{"formula": "a-InGaZnO4 (cooled at 270 K/ps) with interstitial H", "case": "sample #2, 168 atoms", "xc": "r2SCAN + transition-state theory", "remark": "a learned potential made the glass; the activation energy is too high, to judge by measurements", "log10 D_eff [cm²/s] (T = 200 °C, EF = CBM, trapping at q = -1)": -17.1, "log10 D_eff [cm²/s] (T = 400 °C, EF = CBM, trapping at q = -1)": -12.4}